Simulation summary

## GaN in the flat-layer P6_3/mmc-type hexagonal structure (planarity imposed), with Mg on 16.7% and Ti on 16.7% of cation sites, clamped to the wurtzite phase's (0001) plane at -2% biaxial strain, one quasi-random Ga32Mg8Ti8N48 cell
r2SCAN results
remark: not checked against measurements
a-axis lattice constant: 3.170 angstrom
c-axis length: 5.153 angstrom

## Al0.67Sc0.33N in the flat-layer P6_3/mmc-type hexagonal structure (planarity imposed), with Mg on 8.33% and Si on 8.33% of cation sites, stress-free, one quasi-random Al24Sc16Si4Mg4N48 cell
LDA results
remark: not checked against measurements
a-axis lattice constant: 3.418 angstrom
c-axis length: 4.225 angstrom

## layered hexagonal (held flat) AlN with Mg on 8.33% of the cation sites and Zr on 8.33% of the cation sites, clamped to the wurtzite phase's (0001) plane at 0% biaxial strain, one quasi-random Al40Mg4Zr4N48 cell
LDA results
remark: not checked against measurements
a-axis lattice constant: 3.158 angstrom
c-axis length: 4.430 angstrom

## Ca/O co-doped Al0.75Sc0.25N (2.08% Ca on metal sites, 2.08% O on anion sites) constrained to the flat-layered hexagonal geometry, stress-free, one quasi-random Al35Sc12CaN47O cell
LDA results
remark: not checked against measurements
a-axis lattice constant: 3.387 angstrom
c-axis length: 4.217 angstrom

## rock-salt GaN co-doped with 8.33 at.% Li and 8.33 at.% Ta (cation basis), stress-free, one quasi-random Ga40Li4Ta4N48 cell
r2SCAN results
remark: not checked against measurements
a-axis lattice constant: 4.249 angstrom

## layered hexagonal (held flat) GaN with P on 4.17% of the anion sites, stress-free, Ga48P2N46 cell
r2SCAN results
remark: not checked against measurements
a-axis lattice constant: 3.320 angstrom
c-axis length: 4.874 angstrom

## calcium- and tin-codoped wurtzite GaN, with 4.17% and 4.17% of cation sites occupied, respectively, stress-free, one quasi-random Ga44Ca2Sn2N48 cell
r2SCAN results
remark: not checked against measurements
a-axis lattice constant: 3.221 angstrom
c-axis length: 5.229 angstrom

## wurtzite ZnO doped with 25% Ca on the cation sites, (0001) film at -2% biaxial strain, one quasi-random Zn36Ca12O48 cell
LDA results
remark: not checked against measurements
a-axis lattice constant: 3.257 angstrom
c-axis length: 5.310 angstrom